First-principles data

Sr3Pt2In2 (Pbcm) was studied in DFT (r2SCAN), where its nearest neighbours (Pt–In) equals 2.75 Å, its nearest neighbours (Sr–Pt) equals 3.13 Å and its nearest neighbours (Sr–In) equals 3.29 Å. YRh2B2C (I4/mmm) was studied in DFT (r2SCAN), where its nearest neighbours (B–C) equals 1.49 Å, its nearest neighbours (Rh–B) equals 2.18 Å and its nearest neighbours (Y–C) equals 2.66 Å. Within DFT (r2SCAN), Gd$_{2}$Ti$_{2}$O$_{7}$ (gadolinium titanate) (C2/m, no. 12) is found to have a nearest neighbours (Ti–O) of 1.82 Å and a nearest neighbours (Gd–O) of 2.26 Å. Within DFT (r2SCAN), In$_{3}$GaO$_{6}$ (R-3, no. 148) is found to have a nearest neighbours (Ga–O) of 1.98 Å and a nearest neighbours (In–O) of 2.13 Å. Within DFT (r2SCAN), Ta4C3N (Pm-3m) is found to have a nearest neighbours (Ta–C) of 2.22 Å and a nearest neighbours (Ta–N) of 2.22 Å. Within DFT (r2SCAN), LuGa$_{2}$ (Imma, no. 74) is found to have a nearest neighbours (Ga–Ga) of 2.54 Å and a nearest neighbours (Lu–Ga) of 3.01 Å. Within r2SCAN+rVV10, C$_{18}$H$_{18}$Bi$_{2}$Br$_{6}$S$_{4}$ (P-1, no. 2) is found to have a nearest neighbours (C–H) of 1.08 Å, a nearest neighbours (C–C) of 1.21 Å, a nearest neighbours (C–S) of 1.76 Å and a nearest neighbours (Bi–Br) of 2.72 Å. Within DFT (r2SCAN), Sc2TeS (R3m) is found to have a nearest neighbours (Sc–S) of 2.56 Å and a nearest neighbours (Sc–Te) of 2.95 Å. Within r2SCAN+U, double perovskite Ca$_{2}$NiWO$_{6}$ is found to have a nearest neighbours (W–O) of 1.92 Å, a nearest neighbours (Ni–O) of 2.06 Å and a nearest neighbours (Ca–O) of 2.32 Å. Within DFT (r2SCAN), Li$_{2}$TaNbO$_{6}$ (P4mm, no. 99) is found to have a nearest neighbours (Nb–O) of 1.78 Å, a nearest neighbours (Ta–O) of 1.81 Å and a nearest neighbours (Li–O) of 2.09 Å. Within DFT (r2SCAN), Ca$_{3}$(BO$_{3}$)$_{2}$ (tricalcium borate) (R-3c, no. 167) is found to have a nearest neighbours (B–O) of 1.38 Å and a nearest neighbours (Ca–O) of 2.34 Å. Ba$_{8}$In$_{8}$O$_{19}$ (Cm, no. 8) was studied in DFT (r2SCAN), where its nearest neighbours (In–O) equals 2.04 Å and its nearest neighbours (Ba–O) equals 2.64 Å. Within r2SCAN+rVV10, AgMnTe$_{4}$ (C2/m, no. 12) is found to have a nearest neighbours (Ag–Te) of 2.71 Å and a nearest neighbours (Mn–Te) of 2.75 Å. Within r2SCAN+rVV10, AgC$_{4}$NH$_{3}$I (P-1, no. 2) is found to have a nearest neighbours (C–H) of 1.08 Å, a nearest neighbours (C–N) of 1.32 Å, a nearest neighbours (Ag–N) of 2.30 Å and a nearest neighbours (Ag–I) of 2.81 Å. NbFeP (Pnma) was studied in DFT (r2SCAN), where its nearest neighbours (Fe–P) equals 2.23 Å and its nearest neighbours (Nb–P) equals 2.58 Å. paraelectric hexagonal yttrium manganate was studied in r2SCAN+U, where its nearest neighbours (Mn–O) equals 1.86 Å and its nearest neighbours (Y–O) equals 2.28 Å. MgZnSe$_{2}$ (Pmn2$_{1}$, no. 31) was studied in r2SCAN+rVV10, where its nearest neighbours (Zn–Se) equals 2.45 Å and its nearest neighbours (Mg–Se) equals 2.54 Å. Sc3SeS2 (Immm) was studied in DFT (r2SCAN), where its nearest neighbours (Sc–S) equals 2.57 Å and its nearest neighbours (Sc–Se) equals 2.65 Å. NaCu2HfCl8 (P-1) was studied in r2SCAN+rVV10, where its nearest neighbours (Cu–Cl) equals 2.19 Å, its nearest neighbours (Hf–Cl) equals 2.43 Å and its nearest neighbours (Na–Cl) equals 2.71 Å. C49 hafnium digermanide was studied in DFT (r2SCAN), where its nearest neighbours (Ge–Ge) equals 2.58 Å and its nearest neighbours (Hf–Ge) equals 2.76 Å. alpha-silver antimony disulfide (C2/c, no. 15) was studied in DFT (r2SCAN), where its nearest neighbours (Ag–S) equals 2.39 Å and its nearest neighbours (Sb–S) equals 2.45 Å. Within DFT (r2SCAN), V$_{3}$As$_{2}$ (P4/m, no. 83) is found to have a nearest neighbours (V–As) of 2.44 Å and a nearest neighbours (V–V) of 2.71 Å. ThS$_{3}$ (P2$_{1}$/m, no. 11) was studied in r2SCAN+rVV10, where its nearest neighbours (S–S) equals 2.09 Å and its nearest neighbours (Th–S) equals 2.83 Å. Within DFT (r2SCAN), baddeleyite-type tantalum oxide nitride is found to have a nearest neighbours (Ta–O) of 2.01 Å and a nearest neighbours (Ta–N) of 2.05 Å.